| compound | symmetry | system | functional | remark | binding energy Eb (positive values indicate an attractive interaction) [eV] |
|---|---|---|---|---|---|
| Mo | Im-3m | substitutional-interstitial Ag-O pair (Ag on the Mo site), 108-site supercell, 2.11 Å apart, sharing no host neighbours, O beside 5 Mo | RPBE on rescaled r2SCAN geometries | not checked against measurements; the interaction reaches far, so further shells and periodic images may matter | 0.083 |